{"compound": "TaC", "space_group": "Fm-3m", "system": "O migration by the interstitial mechanism, at the highest saddle for diffusion in three dimensions, O next to 1 C and 3 Ta", "method": "r2SCAN", "minimum O-C distance [Å]": 1.77, "minimum O-Ta distance [Å]": 2.01, "distance between the O atom and the closest C site of the perfect lattice [Å]": 1.46, "jump length λ of the oxygen atom [Å]": 0.99}